Calculated properties

## K atom dissolved interstitially in amorphous TeO2, q = 0 e, averaged over the simulation cells
r2SCAN results
remark: a learned potential made the glass; charge or spin leaves the guest in some cells
Bader charge of K (at the start of migration): 0.85 e
net spin moment (at the start of migration): 1 μB
distance from K to its nearest atom (at the start of migration): 2.51 Å
strain energy of the glass (at the start of migration): 2.10 eV

## m-ZrO2, Te replacing O (TeO), charge -1, spin 1/2, on the O site with 3 Zr at a mean 2.09 Å, about C1 symmetry, nucleus: Zr with 6 O at 2.11 to 2.26 Å and 1 Te at 2.60 Å, with the most spin
r2SCAN on HSE06 geometries results
remark: not checked against measurements
quadrupole coupling eQVzz/h of ⁹¹Zr: -41.3 MHz

## surface reaction MoNI3(ads) + H(ads) → MoNI2(ads) + HI(ads) on Mo/N-terminated β-Mo2N(001)
harmonic transition-state theory on optB88-vdW//rev-vdW-DF2 results
remark: the same calculation in rev-vdW-DF2 missed its lab check on barriers; the program warned about an electronic state; the barrier may be far too high, as the path may not begin at the reactant's lowest pose; the path's real top is probably higher; probably too high; only an estimate, as no saddle converged
log10 of the forward rate constant in s⁻¹ (200 °C, per site at unit coverages): -10.2
log10 of the forward rate constant in s⁻¹ (300 °C, per site at unit coverages): -6.0
log10 of the forward rate constant in s⁻¹ (400 °C, per site at unit coverages): -3.0
log10 of the backward rate constant in s⁻¹ (300 °C, per site at unit coverages): 10.1

## wurtzite AlN in P63mc, Ca on Al's site next to Sc on Al's site, charge -1
r2SCAN results
Bader charge of Al (mean over 2 atoms 4.4 Å from the defect's centre): 2.40 e

## m-HfO2(-111) (bare, then O exchanged for 2 Cl, 0.8/nm²), recoil ejection of HfCl from the surface, E_kick = 19.76 eV away from the surface along its normal, on HfCl as a whole incl. bridging ligands, single run, 6 Hf-O and 1 Cl-Hf anchoring bonds, Hf 2.45 Å below the topmost atom, 1.31 nm² cell, 0 K, fragment tracked as kicked atoms with attached ligands, dissociated ones removed
r2SCAN molecular dynamics results
rise of the departing fragment (at 115.48 fs): 3.56 Å
rise of the departing fragment (at 136.21 fs): 4.01 Å
rise of the departing fragment (at 161.86 fs): 4.50 Å
rise of the departing fragment (at 194.52 fs): 5.04 Å
rise of the departing fragment (at 226.91 fs): 5.55 Å
rise of the departing fragment (at 256.91 fs): 6.04 Å

## 4H-SiC, defect pair of Cl replacing C and vanadium replacing Si, on the quasi-cubic site of C and the quasi-cubic site of Si, net spin 2 μB at charge +2 and 3 μB at charge +1
HSE06 results
remark: the spin is unsure; from an extrapolated curve; such barriers missed their lab check, and real ones can be far lower
classical capture barrier from the configuration-coordinate curves (hole capture at charge +1): 1.30 eV

## HfZrO4 in Pc, Mn on Hf's site, polar orthorhombic phase, Hf and Zr in alternate (001) planes, charge +1, spin 2, about C1 symmetry, nucleus: O with 1 Mn at 1.88 Å, 1 Hf at 2.14 Å and 2 Zr at 2.15 to 2.33 Å, 1.88 Å from the atom with the most spin
HSE06 results
remark: a state with opposed spins is lower; the ground state is unsure
net p spin on the atom (in its PAW sphere): -0.041 electrons

## O vacancy with added F near the Al2O3/GaN(0001) interface, Al2O3/GaN interface #1 (Ga-polar, (0001)), 2.7 Å on the amorphous Al2O3 side
r2SCAN results
remark: one site in one model; the carrier is trapped on other atoms nearby; not checked against measurements
binding energy (positive if bound) relative to a free F atom (charge +1 before and after): 6.49 eV